DFT results

In$_5$SnSe$_6$ (indium tin selenide) (#8) (mid pair) was studied in r2SCAN+SOC, where its DOS within ~0.4 eV of E$_F$ equals 0.080 states/eV per atom.